Calculations on LaIrRhAs2 (Cmme) with optB88-vdW yield a near-Fermi-level density of states (DOS, window half-width ≈ 0.4 eV) of 0.614 states/eV per atom.
Calculations on a film, in (110) orientation, of Ba5Mg4Ga (slab thickness ca. 9 Å, Miller indices {110} in the underlying cubic lattice, Sn substitution at the outermost Ga positions) with SG4 yield a near-Fermi-level density of states (DOS, window half-width ≈ 0.2 eV) of 1.050 states/eV per atom.
With BLYP, we obtain for the TaPt2Ni (100) surface (Pmmn) (film 11.0 angstroms in thickness) an E_vac − E_F of 4.45 eV.
Calculations on Cu2HgGeS3Te (Cm) with PBEsol yield a G_VRH of 25.58 GPa, an E_VRH of 68.45 GPa, a ν_VRH of 0.338, a longitudinal wave velocity of the polycrystalline aggregate of 4.152 km s⁻¹, a S-wave velocity of the polycrystalline material of 2.055 km s⁻¹ and a Debye characteristic temperature from elastic data of 247.4 K.